Calculated properties

tetragonal Al32 C16 O1 S7 Se8 in I-4, No. 82 by r²SCANh → net moment 0.0 μB per atom
tetragonal Hg1 Th2 in I4/mcm, No. 140, (211) facet by DFT-r2SCAN → surface energy 1.1 J/m²